## tetragonal ZnSr₃ [P4/mmm]
SevenNet-l3i5 (machine-learned potential) results
formation energy from the elements: -0.10 eV/atom

## orthorhombic Sc₃LaAs₂P₂ [Cmm2], 2/2 SL
r²SCAN results
formation energy from the elements: -1.62 eV/atom